Calculated properties

At the PET-OMat-S (machine-learned potential) level, La2Ru2Zn (space group Immm) (remark: without LO-TO splitting) shows a highest phonon wavenumber at q = 0 (without LO–TO splitting) of 202 cm⁻¹.

According to r2SCAN+rVV10, Co3PdMn4 (space group Im-3m) (on the lattice of Co3NiMn4) has a net spin moment of 2.1 μB/atom.